Compound  Symmetry  Case  Method  Remark  Result
SrZn4Si3  P4/mmm, No. 123  -  optB88-vdW  -  volume 18.6 Å³/atom
Cd2SnSiP4  I-4, No. 82  -  PBEsol  without LO-TO splitting  top optical phonon 453 cm-1
ScInNb2O8  P2, No. 3  -  r2SCAN  -  mean electron mass 1.94 m_e
HfO2  P42/nmc, No. 137  -  r2SCAN  doubtful  mean distance to the nearest neighbour 2.059 Å
Y2Sc2O  P4/mmm  -  AM05  -  volume 21.0 Å³/atom
HfPd2Zn  P63/mmc, No. 194  -  LDA  doubtful: it includes the strain energy of another functional's geometry  energy of formation -0.66 eV/atom
Mn2CoSn  F-43m  -  LDA (VWN)  -  density of states within about 0.2 eV of the Fermi level 1.465 states/eV per atom; mean Fermi velocity 1.969 10⁵ m/s; spin polarisation near the Fermi level -57.78 %; largest spin moment on one atom 3.125 μB
Ga  Cmcm, No. 63  at 12 GPa  HSE06  doubtful: it relaxed to a cell whose proportions differ from the given one's by over 8%  lowest optical phonon at the zone centre (negative if imaginary) 48.89 cm⁻¹
3R-NbS2  -  -  r2SCAN+D3(BJ)  -  density of states within about 0.2 eV of the Fermi level 0.925 states/eV per atom; mean Fermi velocity 2.179 10⁵ m/s
MgTaI4  R-3m  -  r2SCAN+D3(BJ)  without LO-TO splitting  top optical phonon 312 cm-1
NiAs-type NbS  -  -  PBEsol  without LO-TO splitting  top optical phonon 398 cm-1
Hg2WMoN4  P-6m2, No. 187  -  HSE06  -  theoretical band gap 0.00 eV